{"compound": "W (110), bare", "system": "MoO2Cl2 adsorbed on a full inhibitor layer of pyridine (bound by pyridine → C5H4N* + ½ H2; 4.7 per nm²), 1.48 nm² supercell", "method": "rev-vdW-DF2//r2SCAN+rVV10", "remark": "not checked against measurements; it binds more strongly between the inhibitors; the adsorbed precursor is ionized, so this holds only at about one per cell", "non-dissociative adsorption energy (negative if bound) [eV]": -0.83}
{"compound": "aqueous ionization of [Ge(OH)3(H2O)2]⁺ to [Ge(OH)4] and H⁺ accompanied by H2O loss", "method": "ωB97M-V/SMD//B3LYP-D4 with 12 explicit outer waters plus a DLPNO-CCSD(T) correction found without them", "remark": "the same calculation in ωB97M-V/SMD missed its lab check; the method's mean absolute error on like measurements is 1.9 log units", "acid dissociation constant (pKa) at 25 °C": -2.1}
{"compound": "aqueous Ga-O scission with H2SO4 as the etching species (Ga(OH)2(H2O)-OGa(OH)2(H2O) cluster for Ga2O3)", "system": "with 3 extra waters treated explicitly, 1 mol L⁻¹ preassembled etchant, metal first coordinates the incoming group", "method": "ωB97M-V/SMD//B3LYP-D4", "remark": "this method missed its lab check; includes the metal's uptake of water; the metal may hold too few waters; forms with a further bridge, which can be much lower, were left out", "Gibbs free energy of the reactant complex relative to the separated reactants at 25 °C [kJ mol⁻¹]": -38.9, "ΔG of TS1 for Ga-O bond formation at 25 °C with respect to the separate reactants [kJ mol⁻¹]": -21.2, "free energy at 25 °C of the intermediate with the bond unbroken and a new non-aqua ligand on the metal centre, relative to the isolated reactants [kJ mol⁻¹]": -71.3, "G_rel(TS2) at 25 °C (Ga–O bond rupture, isolated reactants = 0) [kJ mol⁻¹]": -14.6, "Gibbs free energy change from the separated reactants to the product complex at 25 °C [kJ mol⁻¹]": -43.4}
{"compound": "amorphous organosilicate dielectric (SiCOH) with a CH2 bridge fraction of 0.25 (model composition Si32C16O48H32)", "system": "reaction Si-C + HF → Si-F + H-C of one molecule with one Si-C bond, at the bond with the lowest TS energy found", "method": "rev-vdW-DF2 on r2SCAN+rVV10 geometries", "remark": "barely checked against measurements; the glass is a bond-switching model; probably about 0.2 eV too low, to judge by coupled cluster on molecules", "activation energy relative to the molecule's lowest-energy state next to the bond [eV]": 1.59}
{"compound": "borophosphosilicate glass with three B and two P to 14 Si (modelled as Si28B6P4O75)", "system": "reaction P-O + H2 → P-H + H-O of one molecule with one P-O bond, at one 1.56 Å bond picked for a low transition state, with the attacked P bonded to 4 O, and the leaving O to 1 P and 1 Si at an angle of 152° to the bond, in the product", "method": "r2SCAN+rVV10", "remark": "the glass is a bond-switching model; other bonds change too", "distance between the attacked P and the leaving O [Å]": 3.38, "internuclear distance r between the target phosphorus and the molecule's hydrogen atom that attacks it [Å]": 1.39, "r(attacking H···transferred H) [Å]": 3.88, "O(leaving)–H(transferred) distance [Å]": 0.97}
{"compound": "Cu2 cluster adsorbed on Si(110) with 1 ML H (H to top Si atom ratio of 1:1)", "system": "no chemical reaction with the support", "method": "HSE06+D3(BJ)//r2SCAN+rVV10", "remark": "the same calculation in r2SCAN+rVV10 missed its lab check; rests on an intact structure that is metastable against reacting with the surface", "energy of the heaped or upright form less the flat-lying form [eV]": 0.19}
{"compound": "AlN(0001) fully covered by NH2 and NH3 in a 3:1 ratio, one per top Al site", "system": "reaction N-H* + MoO2Cl2 → N-MoOCl2(OH)*, 1.00 nm² supercell", "method": "r2SCAN+rVV10", "remark": "this method missed its lab check on barriers; a higher saddle may lie on the way; other bonds change too; the polar slab has an unscreened field", "energy of the transition state with respect to the separated reactants [eV]": -0.45}
{"compound": "Ba2TiO4", "space_group": "Cmcm", "method": "DD-PBE0 on r2SCAN+rVV10 geometries", "remark": "functionals give different space groups", "calculated bandgap energy [eV]": 3.8}
{"compound": "amorphous Al2O3 surface with an OH density of 7.2 nm⁻²", "system": "reaction [C2H3O2]* + MoCp2H2 → H* + [C2H3O2]MoH(C5H5)2* (MoCp2H2 = bis(cyclopentadienyl)dihydridomolybdenum) at a full inhibitor layer of acetic acid (bound by AcOH + OH* → C2H3O2* + H2O; 5.4 per nm²), 1.11 nm² supercell", "method": "rev-vdW-DF2//r2SCAN+rVV10", "remark": "not checked against measurements; a higher saddle may lie on the way; an unconfirmed saddle; one patch of a glass that a learned potential made; other bonds change too; the reference layer relaxed to a lower form; the slab has a lower form", "energy of the transition state with respect to the separated reactants [eV]": 2.90, "activation energy Ea referenced to the adsorbed state [eV]": 3.44}
{"compound": "Ru (0001), bare", "system": "reaction Hf(OtBu)4 → C16H35HfO4* + H* (by C-H scission; Hf(OtBu)4 = tetrakis(tert-butoxo)hafnium) at a full inhibitor layer of butanethiol (bound by BuSH → C4H9S* + ½ H2; 5.7 per nm²), 1.57 nm² supercell", "method": "r2SCAN+rVV10", "remark": "not checked against measurements; from a constrained structure, not a true saddle; the inhibitors move aside, over an unknown barrier", "energy of the transition state with respect to the separated reactants [eV]": 3.92, "activation energy Ea referenced to the adsorbed state [eV]": 4.70, "shift of the transition-state energy by the inhibitor, inhibited less uninhibited surface, each at its best site [eV]": 6.23}
{"compound": "amorphous SiO2 with 4.1 OH per nm²", "system": "reaction [C7H17NO2Si]H* + Ru(EtCp)2 → [C7H17NO2Si]Ru(EtCp)* + EtCpH (Ru(EtCp)2 = bis(ethylcyclopentadienyl)ruthenium) at a full inhibitor layer of (3-aminopropyl)triethoxysilane (bound by APTES + H* → SiC7H18NO2* + C2H6O; 1.4 per nm²), less one molecule per cell,, 1.45 nm² cell", "method": "rev-vdW-DF2//r2SCAN+rVV10", "remark": "not checked against measurements; one patch of a glass that a learned potential made; other bonds change too; the separated products may be too high; the slab has a lower form", "reaction energy from the separated reactants to the separated products [eV]": 2.67}
{"compound": "Co", "space_group": "P63/mmc", "system": "cleavage through a sheet of Ni on Co sites in the (0001) plane, 4.78 Ni per nm² or 1 per 4 primitive cells of the plane, neutral cell, cut between atomic planes 1.98 Å apart", "method": "r2SCAN+rVV10 on rescaled PBEsol geometries", "remark": "the same calculation in PBEsol missed its lab check", "change in relaxed work of separation per Ni atom (bulk-to-surface segregation energy, negative if embrittling) [eV]": 0.01, "relative change in relaxed work of separation with respect to the pure crystal [%]": 0.1}
{"compound": "gas-phase dissociative ionization e⁻ + ScCp3 → ScCp2⁺ + Cp + 2 e⁻", "method": "r2SCAN-D4//ωB97X-D3(BJ)", "remark": "not checked against measurements", "0 K thermochemical threshold energy [eV]": 8.11}
{"compound": "amorphous phase of InGaZnO4 (270 K/ps quench)", "system": "In atom (bonded to 6 O; 3.90 Å from the defect) at interstitial H (charge +1; as a hydroxyl; nearest metals Ga at 2.3 Å, Ga at 2.5 Å, In at 3.2 Å, Ga at 3.4 Å and In at 3.5 Å)", "method": "r2SCAN", "remark": "such values missed their lab check, which had only other elements; a learned potential made the glass; includes a lasting rearrangement of the glass", "¹¹⁵In NMR quadrupolar coupling parameter C_Q [MHz]": 135, "quadrupolar asymmetry": 0.29}
{"compound": "InP(100)-(2×2), ending in P dimers with one H each", "system": "band of the bend of PH bonded to two In and P (the lower in wavenumber of 2 such; 4 modes per cell), cell area 1.4 nm²", "method": "PBEsol", "remark": "not checked against measurements; rough, from few k-points", "infrared band strength per cell, summed over the two in-plane axes [km/mol]": 1100}
{"compound": "In-Ga-Zn oxide (amorphous, 1:1:2 metal atomic ratio)", "system": "O atom (bonded to 1 Ga and 3 Zn; 2.87 Å from the defect) at an O vacancy holding one H (charge +1; as H on metal; the missing O was bonded to 1 In and 2 Zn; nearest metals Zn at 1.8 Å, Zn at 1.9 Å, In at 2.8 Å, Zn at 2.8 Å and Zn at 3.3 Å)", "method": "r2SCAN", "remark": "not checked against measurements; a learned potential made the glass; without the cell's charged background, about 0.2 eV higher per unit of positive charge; with the core hole its sign may differ", "O 1s binding energy shift without final-state effects, relative to the O average in the defect-free film [eV]": -0.17, "change in the atom's initial-state O 1s binding energy on introducing the defect [eV]": 0.00}
{"compound": "monoclinic HfO2", "space_group": "P21/c", "system": "Te on O's site, on the O site with 3 Hf neighbours at a mean 2.08 Å, net spin 0 μB at charge +2 and 1 μB at charge +1", "method": "DD-r2SCAN + one-dimensional multiphonon theory with HSE06 coupling", "remark": "it has rearranged away from the named sites; a lower electronic state was found; one charge is never the lowest (negative U); from an extrapolated curve; other routes probably dominate; depends on where the coupling is taken; such values missed their lab check badly, and real capture can be far faster", "electron-capture cross section of the +2 charge state at 300 K, direct multiphonon process [cm²]": 4.3e-21}
{"compound": "the gas-phase dissociative electron attachment e⁻ + Se(tBu)Cl → Se(tBu) + Cl⁻", "method": "B2GP-PLYP-D3(BJ)//ωB97X-D3(BJ)", "remark": "not checked against measurements", "0 K thermochemical threshold energy [eV]": -0.83}
{"compound": "hydroxylated monoclinic ZrO2(-111), with 4.5 bridging OH per nm²", "system": "reaction O-H* + SiMe3(NMe2) → O-SiMe3* + HNMe2 (SiMe3(NMe2) = (dimethylamino)trimethylsilane), 1.33 nm² cell, gas at 10 Pa", "method": "transition-state theory on ωB97M-V//r2SCAN+rVV10", "remark": "not checked against measurements", "Arrhenius activation energy for desorption of the gaseous product at 250 °C [eV]": 0.38, "log10 k in s⁻¹ for the product desorption step at 250 °C": 12.3}
{"compound": "Al2Ca", "space_group": "Fd-3m", "system": "disorder due to antisite defects, chemical long-range order 0.76 on a scale from 0 for random to 1 for ordered", "method": "PBEsol", "typical Ca–Ca NN distance [Å]": 3.40, "typical nearest-neighbor distance from Ca to Al [Å]": 3.16, "typical Al–Al NN distance [Å]": 2.74}
{"compound": "dissociation of Al(CH3CH(CH2)CH3)3Cl* into Al(CH3CH(CH2)CH3)3* and Cl* on Al/Ir-terminated IrAl(110)", "method": "rev-vdW-DF2", "remark": "this method missed its lab check; a bond is so stretched that an adsorbate may be little more than its pieces; the barrier may be far too high, as the path may not begin at the reactant's lowest pose; only an estimate, as no saddle converged", "activation energy from the adsorbed reactant [eV]": 0.70}
{"compound": "RbAgF3", "space_group": "I4/mcm", "system": "r2SCAN-optimized geometry", "method": "LAK", "specific Sharvin conductance, (001) plane [×10¹⁵ S/m²]": 0.266, "specific Sharvin conductance, (100) plane [×10¹⁵ S/m²]": 0.189, "specific Sharvin conductance, (110) plane [×10¹⁵ S/m²]": 0.175, "specific Sharvin conductance, (101) plane [×10¹⁵ S/m²]": 0.228, "specific Sharvin conductance, (111) plane [×10¹⁵ S/m²]": 0.214}
{"compound": "initially bare GaN(10-10) surface at HF coverage of 9.1 nm⁻²", "system": "0.99 nm² surface cell", "method": "r2SCAN+rVV10", "remark": "a rebuilt layer, which a real surface needn't reach", "⟨q_Bader⟩ before modification, surface N sites taking up 1 added H [e]": -1.59, "mean net atomic charge (Bader) after modification, surface N with 1 added H neighbors [e]": -1.51, "starting mean length of the surviving N–Ga back bonds at surface N to which 1 added H will be bonded [Å]": 1.858, "mean bond distance from surface N carrying 1 added H to its back-bonded Ga neighbours, intact bonds, after modification [Å]": 1.929}
{"compound": "SiCl2I⁻ formation by electron attachment to gas-phase SiCl3I with loss of a neutral chlorine atom", "method": "CCSD(T)//ωB97X-D3(BJ)", "remark": "not checked against measurements", "0 K thermochemical threshold energy [eV]": 1.47}